LDA run on Ga₅AlN₅As in P3, No. 143, neutral Ga vacancy (VGa) (site 3 of 3), supercell of 36 atoms (remark: doubtful: the moment doesn't fit the electron count, so bands are partly filled on this k-mesh) finished: calculated largest eigenvalue gap in the neighborhood of the Fermi level = 1.349 eV, calculated gap between the highest occupied and lowest unoccupied levels = 0.000 eV
HSE06 run on Ti5CN4 in I4/mmm, (110) surface, 4.2 Å film finished: calculated Eg = 0.00 eV